DFT results

formula; case; theory; remark; result
reaction Ti(NH2)(Cp)* → TiCp(NH)* + H* on N/Ti-terminated TiN(100); -; r²SCAN+rVV10//rev-vdW-DF2; this method puts whole depositions too far uphill; ΔE of reaction with adsorbates at infinite separation 0.44 eV
the reaction acac* + CH3CH2OH* → Hacac* + CH3CH2O* on Co(0001); Hacac: acetylacetone (enol), acac: acetylacetonate; r²SCAN+rVV10//rev-vdW-DF2; not checked against measurements; ΔE of reaction with adsorbates at infinite separation -0.12 eV
SiHF2(ads) → SiF2(ads) + H(ads) on Si-terminated C54-phase TiSi2(111); -; r²SCAN+rVV10//rev-vdW-DF2; not checked against measurements; ΔE of reaction with adsorbates at infinite separation -0.13 eV
reaction Rh(cod)(Cp)* → Rh(Cp)* + cod* on Rh(111); cod: 1,5-cyclooctadiene; optB88-vdW//rev-vdW-DF2; this method puts whole depositions too far uphill; ΔE of reaction with adsorbates at infinite separation -1.22 eV
surface reaction Me-amd(ads) + NH3(ads) → HMe-amd(ads) + NH2(ads) on Ni(111); HMe-amd: N,N'-dimethylacetamidine, Me-amd: N,N'-dimethylacetamidinate; rev-vdW-DF2; not checked against measurements; ΔE of reaction with adsorbates at infinite separation 0.30 eV
SiHBr2_ads → SiBr2_ads + H_ads on silicon-terminated tetragonal WSi2(112); -; r²SCAN+rVV10//rev-vdW-DF2; not checked against measurements; ΔE of reaction with adsorbates at infinite separation -0.46 eV
Si0.5Ge0.5(100)-(2×1), with one H on each dimer atom; etch step (*Ge)2(*SiH)GeH + O(g) → (*Ge)2(*SiH)Ge• + OH(g) (O• taking H), 1.22 nm² cell; HSE06-D3(BJ)//r²SCAN+rVV10; "not checked against measurements; one random arrangement of the alloy; other bonds change too"; energy of reaction for infinitely separated reactants and products -1.43 eV
the reaction Al(CH3CH(CH2)CH3)(acac)* → Al(CH3CH(CH2)CH3)* + acac* on Al/Rh-terminated RhAl(110); acac: acetylacetonate; RPBE//rev-vdW-DF2; this method puts whole depositions too far uphill; ΔE of reaction with adsorbates at infinite separation 0.55 eV
the reaction N2H4* → 2 NH2* on Mo(321); -; rev-vdW-DF2; not checked against measurements; ΔE of reaction with adsorbates at infinite separation -3.47 eV
surface reaction SiHOC(CH3)(CHC(CH3)(O))(ads) → acac(ads) + SiH(ads) on IrSi(011) with Si termination (lattice parameters b < a < c); acac: acetylacetonate; r²SCAN+rVV10//rev-vdW-DF2; not checked against measurements; ΔE of reaction with adsorbates at infinite separation 0.78 eV
Si(111) with one H bonded to every outermost Si atom; "etch step (*Si)2SiF2 + F(g) → (*Si)SiF3 + *Si• (F• breaking the Si-Si back bond; once the site has reacted with 1 HF), surface unit cell of 1.15 nm²"; rev-vdW-DF2//r²SCAN+rVV10; "not checked against measurements; its electronic state is in doubt; the path was followed in a higher electronic state"; reaction energy relative to the separated reactants -4.17 eV
amorphous MgSiO3; reaction Mg-O + HF → Mg-F + H-O of one molecule with one Mg-O bond, mean over 3 typical bonds; r²SCAN+rVV10; "this method missed its lab check on reaction energies; a learned potential made the glass; the search is unsure in glasses with a metal; many such bonds gave no path; at some sites the attacked bond doesn't fully break"; reaction energy ΔE referenced to the isolated molecule and the bare glass, negative if favorable -0.37 eV
amorphous Al2O3 with 7.2 OH/nm²; "reaction O-H* + Hf(NMe2)4 → O-Hf(NMe2)3* + HNMe2 (Hf(NMe2)4 = tetrakis(dimethylamido)hafnium) at a full inhibitor layer of bis(dimethylamino)dimethylsilane (bound by SiMe2(NMe2)2 + H* → SiC4H12N* + C2H7N; 1.8 per nm²), 1.11 nm² surface unit cell"; ωB97M-V//r²SCAN+rVV10; "not checked against measurements; one patch of a glass that a learned potential made; the slab has a lower form"; "reaction energy to the adsorbed products, relative to the separated reactants -1.48 eV; reaction energy including product desorption, relative to the separated reactants -0.96 eV"
reaction Ni(CH2CHCH2)(Cp)* + H* → Ni(CH2CHCH2)* + CpH* on Ni/Si-terminated NiSi(111); -; r²SCAN+rVV10//rev-vdW-DF2; this method puts whole depositions too far uphill; ΔE of reaction with adsorbates at infinite separation -2.12 eV
methylated amorphous SiO2 (a model of SiOCH), with 2.8 Si-CH3 and 1.4 OH per nm²; "reaction O-H* + Ru(dmpd)2 → O-Ru(dmpd)* + Hdmpd (Ru(dmpd)2 = bis(2,4-dimethylpentadienyl)ruthenium) at a full inhibitor layer of acetic acid (bound by AcOH + OH* → C2H3O2* + H2O; 0.7 per nm²), 1.45 nm² cell"; HSE06-D3(BJ)//r²SCAN+rVV10; "not checked against measurements; one patch of a glass that a learned potential made; the slab may have a lower form"; "reaction energy to the adsorbed products, relative to the separated reactants 1.84 eV; reaction energy including product desorption, relative to the separated reactants 1.53 eV"
the reaction CH2NH2* → CHNH2* + H* on Al/Sc-terminated Al3Sc(111); -; rev-vdW-DF2; not checked against measurements; ΔE of reaction with adsorbates at infinite separation -0.21 eV
reaction Co(cyclo[C(CHCH3)CHCHCHCH])(EtCp)* → Co(EtCp)* + cyclo[C(CHCH3)CHCHCHCH]* on Si-terminated CoSi2(111); -; RPBE//rev-vdW-DF2; this method puts whole depositions too far uphill; ΔE of reaction with adsorbates at infinite separation -0.83 eV
the reaction CH2CO* → CH2* + CO* on Ru(0001); -; rev-vdW-DF2; not checked against measurements; ΔE of reaction with adsorbates at infinite separation -0.65 eV
CH3F(ad) → CH3(ad) + F(ad) on β-Mo2N(001) (Mo/N-terminated); -; RPBE//rev-vdW-DF2; not checked against measurements; ΔE of reaction with adsorbates at infinite separation -1.72 eV
reaction Ti(N(CH3)2)Cl* → Ti(N(CH3)2)* + Cl* on Al-terminated γ-TiAl(110); -; optB88-vdW//rev-vdW-DF2; this method puts whole depositions too far uphill; ΔE of reaction with adsorbates at infinite separation 0.99 eV
reaction Al(CH3CH(CH2)CH3)2(CH3)* → Al(CH3CH(CH2)CH3)(CH3)* + CH3CH(CH2)CH3* on Al-terminated Al3Ta(110); -; rev-vdW-DF2; "this method puts whole depositions too far uphill; a bond is so stretched that an adsorbate may be little more than its pieces"; ΔE of reaction with adsorbates at infinite separation 0.17 eV
breakdown of Ni(CO)4 already adsorbed on Al/Ni-terminated NiAl(110) into Ni(CO)3* and CO*; -; optB88-vdW//rev-vdW-DF2; this method puts whole depositions too far uphill; ΔE of reaction with adsorbates at infinite separation -1.49 eV
the reaction CH3CC* → CH3* + C2* on Al-terminated RuAl(100); -; rev-vdW-DF2; not checked against measurements; ΔE of reaction with adsorbates at infinite separation 0.25 eV
the reaction SiClCH3* → SiCH3* + Cl* on Ru/Si-terminated CsCl-type RuSi(110); -; RPBE//rev-vdW-DF2; not checked against measurements; ΔE of reaction with adsorbates at infinite separation 0.58 eV